Simulation summary

According to r²SCAN, Ba5Au6 (space group Cmmm) has a volume of 32.5 Å^3/atom.
According to r²SCAN+rVV10, HfTiMoO<sub>7</sub> (space group P2<sub>1</sub>/m, #11) has a mass per unit volume of 6.22 g/cm³, an E<sub>hull</sub> (compound itself excluded from the hull) of 74 meV per atom and a cohesive energy per atom of 6.69 eV per atom.
At the r²SCAN level, CsMg<sub>6</sub>(BF<sub>4</sub>)F<sub>12</sub> (space group C2/m, #12) shows a Wulff area fraction of the main facet family of 80 %, an ECS flatness of 6.39, an elongation ratio of the Wulff shape of 1.35 and a formation energy of a 5-nanometer particle of -3.621 eV per atom.
At the r²SCAN+rVV10 level, ZnBe4Te5 (space group I-4) shows a net spin moment of 0.00 μB per atom.
At the r²SCAN level, double perovskite Ba<sub>2</sub>InSbO<sub>6</sub> shows a calculated E<sub>gap</sub> of 1.60 eV.
At the r²SCAN level, a (11-20)-oriented surface of Sr<sub>4</sub>Ga<sub>6</sub>O<sub>12</sub>(O<sub>2</sub>) (space group R3, #146) (remark: may be polar) shows a γ<sub>surf</sub> of 1.12 J/m².
According to r²SCAN, K2BiNbO6 (space group R-3) has a shear elastic modulus of 30 GPa and a Young's modulus (Y) of 80 GPa.
At the r²SCAN level, FeCo<sub>4</sub>Ge (space group Cmme, #67) shows a shear elastic modulus of 92 GPa and a Young's modulus (Y) of 238 GPa.
According to r²SCAN+rVV10, Ge<sub>3</sub>Mo<sub>2</sub>O<sub>12</sub> (space group P2<sub>1</sub>/c, #14) has a ΔE<sub>f</sub> of -1.94 eV per atom.
As measured, ZnO (zincite, P63mc) has a formation enthalpy of -348.28 kJ/mol, or -1.8048 eV/atom (298 K). According to r²SCAN, ZnO (zinc oxide) (space group Pmmn, #59) has a ΔE<sub>f</sub> of -1.55 eV per atom.
At the r²SCAN+rVV10 level, Ta8Nb8InSe7 (space group P4mm) shows a net spin moment of 0.00 μB per atom.
At the r²SCAN level, NaSc9N9 (space group P4/mmm) shows a calculated E<sub>gap</sub> of 0.00 eV.
At the GGA-PBEsol level, NaSr<sub>7</sub>O<sub>7</sub>F (space group P2<sub>1</sub>3, #198) shows a hydrogenic donor binding energy of 29.52 meV, a donor Bohr radius of 14.7 Å and an effective static dielectric constant seen by a point charge of 16.3.
According to r²SCAN+U, Ca<sub>2</sub>FeCrO<sub>5</sub> (space group Pmc2<sub>1</sub>, #26) has a mass per unit volume of 4.00 g/cm³.
At the r²SCAN level, CsCuHfTe<sub>3</sub>(0 1 0) (space group Cmcm, #63) shows a work function φ of 1.30 eV.
According to r²SCAN+rVV10, PbYBi10OSe8 (space group Cm) has a volume of 29.8 Å^3/atom.
At the r²SCAN+rVV10 level, Zn(OH)F (space group Pnma) shows a ΔE<sub>f</sub> of -1.85 eV per atom.
According to r²SCAN, YZr2 (space group P6/mmm) has a mass per unit volume of 5.84 g/cm³, an E<sub>hull</sub> (compound itself excluded from the hull) of 91 meV per atom, a cohesive energy per atom of 5.08 eV per atom and a DOS at E<sub>F</sub> of 0.91 per eV per atom.
According to r²SCAN+rVV10, BaWS<sub>4</sub> (space group Pnma, #62) has a net spin moment of 0.00 μB per atom.
According to HSE, K<sub>2</sub>PbSi<sub>3</sub>O<sub>9</sub> (space group P6<sub>3</sub>/m, #176) has a calculated direct band gap of 4.50 eV.
According to HSE, Cu<sub>7</sub>Se<sub>4</sub> (space group P-3m1, #164) has a calculated E<sub>gap</sub> of 0.00 eV.
According to r²SCAN, Ge<sub>11</sub>As<sub>9</sub> (space group Pnnm, #58) has a B<sub>0</sub> of 8 GPa.
According to r²SCAN+rVV10, Ca<sub>4</sub>BiI<sub>5</sub> (space group C2/m, #12) has a volume of 38.4 Å^3/atom.
According to r²SCAN, Zr<sub>4</sub>Si<sub>4</sub>As<sub>2</sub>SeS (space group P4mm, #99) has an ECS flatness of 2.94, a Wulff area fraction of the main facet family of 60 %, a Wulff-averaged surface energy of 0.75 J/m², a formation energy of a 5-nanometer particle of -0.889 eV per atom and a sphericity of the Wulff shape of 0.73.
At the the study of adsorption in HSE06 (starting from r²SCAN's structures) level, CuZn<sub>2</sub>AlS<sub>4</sub>(1 0 1) (space group I-42m, #121) (slab: large) shows an E<sub>ads</sub> of CO (HSE06) of -0.63 eV.
At the r²SCAN level, Ca2AgN (space group Cmcm) shows a volume of 20.2 Å^3/atom.
At the r²SCAN level, MgNi (space group Cmcm, #63) shows a volume of 14.4 Å^3/atom.
At the the study of adsorption in HSE06+D4 (starting from r²SCAN's structures) level, Hf<sub>6</sub>In<sub>3</sub>C<sub>4</sub>(0001) (space group P-6m2, #187) shows a H adsorption energy (HSE06+D4) of 0.28 eV.
According to DD-RSH-CAM with spin-orbit coupling, Rb<sub>2</sub>MgZn<sub>2</sub>Si<sub>2</sub>H<sub>10</sub> (space group C2/m, #12) has a calculated E<sub>gap</sub> of 4.04 eV.
At the evGW0 level, Na2W2O7 (space group Cmce) shows a calculated E<sub>gap</sub> of 6.75 eV.
At the HSE level, K2HgSiO4 (space group I-4) shows a calculated E<sub>gap</sub> of 3.26 eV.
At the r²SCAN level, Rh<sub>4</sub>GeB (space group Pnma, #62) shows a net spin moment of 0.00 μB per atom.